First-principles data

Li3AuSe2 (Ibam)
functional: r2SCAN
E_form: -1.09 eV atom⁻¹

AlNaTe₂ (#140)
functional: r2SCAN
E_form: -0.83 eV atom⁻¹

Sb₂Se₃ (#220)
functional: r2SCAN
E_form: -0.21 eV atom⁻¹
observed: Sb2Se3 (phase not stated): formation enthalpy -133 kJ/mol (298.15 K, derived from enthalpy of mixing at 935 K, liquid mixing calorimetry)

Tc₂MnCaO₆ (#7)
functional: HSE06
E_form: -1.98 eV atom⁻¹

SnCl₂ (#8)
functional: r2SCAN+rVV10
E_form: -1.20 eV atom⁻¹
observed: SnCl2 (Pnma): formation enthalpy -325 kJ/mol (298 K)

Li2MnO2 (P1)
functional: r2SCAN+rVV10
E_form: -1.94 eV atom⁻¹

Co₂CeB₂N (#139)
functional: PBE
E_form: -0.77 eV atom⁻¹

VFeO₃ (#33)
functional: r2SCAN
E_form: -2.16 eV atom⁻¹